Calculated properties

[r2SCAN+rVV10] hydroxylated monoclinic HfO2(001), with 7.6 bridging OH per nm², band of the Hf-O stretch of OH bonded to three Hf (mixed with the symmetric Hf-O stretch of OH bonded to two Hf; the higher in wavenumber of 2 such; one mode per cell) at the reacting site before the step O-H* + O-HfCl3* → (O)2HfCl2* + HCl (earlier: HfCl4 binds at O-H and loses Cl as HCl; one surface proton had also moved), 1.1 nm² cell (remark: not checked against measurements; less sure, as it couples to atoms that were held): infrared intensity (per cell, field normal to the surface) = 1.0 km/mol
[DFT (PBEsol)] InGaZnO4 (amorphous, surface OH: 6.9 nm⁻²), band of the Ga-O stretch of OH bonded to Ga (the higher in wavenumber of 2 such; one mode per cell) at the reacting site before the step O-H* + O-AlCl2* → (O)2AlCl* + HCl (earlier: AlCl3 monomer binds at O-H and loses Cl as HCl), cell area 1.2 nm² (remark: not checked against measurements; one small patch, and a learned potential made the glass; other bonds also changed, which the equation doesn't show): infrared intensity (per cell, field normal to the surface) = 12 km/mol
[rev-vdW-DF2] bare TiO2(101) (anatase), band of the Mo-O stretch of O bonded to Mo and two Ti (one mode per cell) at the reacting site after the step MoO2Cl2 → MoO2Cl* + Cl*, cell area 1.2 nm² (remark: not checked against measurements; the product may have lower forms): infrared intensity (per cell, field normal to the surface) = 56 km/mol
[rev-vdW-DF2] low-cristobalite SiO2(101) (single-silanol coverage: 4.9 nm⁻²), band of the bend of OH bonded to Si (mixed with the Si-O stretch of OH bonded to Si; 3 modes per cell) at the reacting site after the step O-HfCl3* + O → O-HfOCl2* + Cl (earlier: HfCl4 binds at O-H and loses Cl as HCl), cell area 1.6 nm² (remark: not checked against measurements; the product may have lower forms): infrared intensity (per cell, field normal to the surface) = 210 km/mol
[DFT (PBEsol)] clean Mo(110), band of the Mo-O stretch of O bonded to C and three Mo (the higher in wavenumber of 2 such; one mode per cell) at the reacting site before the step OMe* + H* → MeOH (earlier: MeOH dissociates at a bond to H), cell area 1.1 nm² (remark: not checked against measurements): infrared intensity (per cell, field normal to the surface) = 0.0 km/mol
[DFT (PBEsol)] bare Al(111), band of the antisymmetric Si-C stretch of CH3 bonded to Si (mixed with the rock of CH3 bonded to Si; 2 modes per cell) at the reacting site before the step SiMe3* → SiMe2* + Me* (earlier: SiMe3(NMe2) dissociates at its bond to NMe2), 1.1 nm² cell (remark: not checked against measurements): infrared intensity (per cell, field normal to the surface) = 0.9 km/mol
[DFT (PBEsol)] Ru(0001), with a quarter layer of O in hcp hollows (2×2), band of the symmetric C-H stretch of CH3 bonded to N (6 modes per cell) at the reacting site after the step Ti(NMe2)4 → Ti(NMe2)3* + NMe2*, cell area 1.0 nm² (remark: not checked against measurements; the product may have lower forms): infrared intensity (per cell, field normal to the surface) = 87 km/mol
[rev-vdW-DF2] (0001) surface of β-Si3N4 bearing 6.0 NH2 and 6.0 NH per square nanometer, band of the antisymmetric Si-N stretch of NH bonded to two Si (one mode per cell) at the reacting site after the step N-H* + MoF6 → N-MoF5* + HF, cell area 1.5 nm² (remark: not checked against measurements; other bonds also changed, which the equation doesn't show; the product may have lower forms; less sure, as it couples to atoms that were held): infrared intensity (per cell, field normal to the surface) = 2.9 km/mol
[r2SCAN+rVV10] Ge(100)-(2×1) with the dangling bond of each dimer atom saturated by H, band of the C-H stretch of CH2 bonded to C and N (mixed with the symmetric C-H stretch of CH3 bonded to N; antisymmetric C-H stretch of CH2 bonded to C and N; the lower in wavenumber of 2 such; one mode per cell) at the reacting site after the step Ge-H* + Hf(NEtMe)4 → Ge-Hf(NEtMe)3* + HNEtMe, cell area 1.3 nm² (remark: not checked against measurements; the product may have lower forms): infrared intensity (per cell, field normal to the surface) = 0.0 km/mol
[rev-vdW-DF2] clean Ir(111), band of the antisymmetric deformation of CH3 bonded to N (the lower in wavenumber of 2 such; one mode per cell) at the reacting site before the step NMe2* + H* → HNMe2 (earlier: HNMe2 dissociates at a bond to H), cell area 1.0 nm² (remark: not checked against measurements): infrared intensity (per cell, field normal to the surface) = 0.0 km/mol
[r2SCAN+rVV10] Si0.5Ge0.5(100), with OH on each dimer's Si and H on its Ge, on alternate sides of the row, band of the rock of CH3 bonded to N (the 3rd highest in wavenumber of 3 such; 6 modes per cell) at the reacting site after the step O-H* + Hf(NMe2)4 → O-Hf(NMe2)3* + HNMe2, 1.2 nm² cell (remark: not checked against measurements; one random arrangement of the alloy; the product may have lower forms): infrared intensity (per cell, field normal to the surface) = 2.9 km/mol
[DFT (PBEsol)] Si(100)-(2×1) with the dangling bond of each dimer atom saturated by H, band of the symmetric stretch of H bonded to two B (the higher in wavenumber of 2 such; one mode per cell) at the reacting site after the step Si-H* + B2H6 → Si-B2H5* + H2, cell area 1.2 nm² (remark: not checked against measurements; the product may have lower forms; rough, from few k-points): infrared intensity (per cell, summed over both in-plane directions) = 12 km/mol
[DFT (PBEsol)] OH/H-terminated AlN(10-10) (one OH on each surface Al, one H on each surface N), band of the antisymmetric Mo-O stretch of O bonded to Mo (mixed with the bend of NH bonded to three Al; one mode per cell) at the reacting site after the step O-H* + MoO2Cl2 → O-MoO2Cl* + HCl, cell area 0.9 nm² (remark: not checked against measurements; the product may have lower forms; rough, from few k-points): infrared intensity (per cell, summed over both in-plane directions) = 260 km/mol